Simulation summary

Q: What does DFT (LDA) give for Ta₂NbN₃ in No. 174 ((0001) plane strained biaxially by +1.5%)?
A: The calculated energy band gap is 0.00 eV.

Task: estimate the hybrid DFT (HSE06) result for Mg₇Se₅Te₂ in No. 160 (under uniaxial strain of +2% in the [112̄0] direction).
Answer: calculated energy band gap 2.38 eV

Task: estimate the DFT (LDA) result for NaFeAlH₆ in No. 149 ((0001) plane strained biaxially by +1.5%).
Answer: calculated energy band gap 0.83 eV

Q: What does hybrid DFT (HSE06) give for ordered In₀.₄Al₀.₆As₀.₂P₀.₈ in No. 160 ((0001) plane strained biaxially by -1.6%)?
A: The calculated energy band gap is 1.24 eV.

Q: What does rVV10 give for ordered Hf₀.₅Ti₀.₅Te₂ in No. 74?
A: The calculated energy band gap is 0.00 eV.

Task: estimate the DFT (r2SCAN) result for Pt7Co in I4/mmm (on the lattice of Rh7Co).
Answer: calculated energy band gap 0.00 eV

Q: What does DFT (r2SCAN) give for LaZrSbO₆ in No. 149?
A: The calculated energy band gap is 3.93 eV.

Task: estimate the hybrid DFT (HSE06) result for V2MoO8 in Cmm2.
Answer: calculated energy band gap 2.06 eV

Q: What does DFT (r2SCAN) give for Ag₃SO₄F in No. 215 ((001) plane strained biaxially by -1.2%)?
A: The calculated energy band gap is 1.13 eV.

Q: What does HISS give for C₃₀H₁₀F₆N₂O₄S₂ in No. 14?
A: The calculated energy band gap is 1.66 eV.

Task: estimate the hybrid DFT (HSE06) result for CdIn₄Sb₄Se in No. 160.
Answer: calculated energy band gap 0.31 eV

Task: estimate the GW (G0W0@HSE06) result for CaZrSi₂O₇ in No. 5.
Answer: calculated energy band gap 7.90 eV